DFT results

With LDA, we obtain for the (202̄1) surface plane of LaAg₃₅ (space group P6̄m2, #187) a specific surface energy of 1.2 J m-2.
Calculations on the (101) surface plane of Ti₄NbOs (space group C2/m, #12) with r²SCAN yield a specific surface energy of 2.3 J m-2.
With PBEsol, we obtain for the (10-13) surface of NpPt3 (space group P63/mmc) a specific surface energy of 1.7 J m-2.
Calculations on the (010) surface plane of Cu₄Te₅S (space group Pmmn, #59) with r²SCAN yield a specific surface energy of 0.2 J m-2.
With r2SCAN+rVV10, we obtain for the (202̄1) surface plane of ZrNiGe (space group P6̄2m, #189) (spin-unpolarized) a specific surface energy of 2.1 J m-2.
Calculations on the (100) surface of Ti4N5 (space group P-1) with r²SCAN yield a specific surface energy of 1.4 J m-2.
Calculations on the (210) surface of Li2SrBr4 (space group P4122) with r²SCAN (remark: perhaps lowered by a distortion) yield a specific surface energy of 0.2 J m-2.
Calculations on the (010) surface plane of Mo₃NiB₃ (space group Cmcm, #63) (spin-unpolarized) with r²SCAN yield a specific surface energy of 3.4 J m-2.
With r²SCAN, we obtain for the (100) surface of BeSnAs2 (space group Pna21) a specific surface energy of 0.8 J m-2.
Calculations on the (112) surface of TlAg2AlS4 (space group I-4) with r2SCAN+rVV10 yield a specific surface energy of 0.6 J m-2.
Calculations on the (130) surface plane of Zn₉In₁₄Te₆Se₂₄ (space group C2, #5) with r2SCAN+rVV10 yield a specific surface energy of 0.5 J m-2.
With r²SCAN, we obtain for the (010) surface of Cd2Zn4(NH2)3F9 (space group Pmn21) (remark: perhaps lowered by a distortion) a specific surface energy of 0.5 J m-2.